At the PET-MAD-S 1.6 (machine-learned potential) level, La6Ag5Al [Cmmm] shows a volume of 27.4 Å³/atom.
According to DFT-PBEsol, C substituting for N (site 7 of 8) in InGa7N8 [Pm] (1 in 16) has a substitution energy of 3.49 eV.
At the rev-vdW-DF2 level, Tl2O [R-3m] (remark: doubtful) shows a mean electron mass of 0.16 m_e.
According to TASK, Tl6AsPO8 [P3] has a computed band gap of 4.51 eV.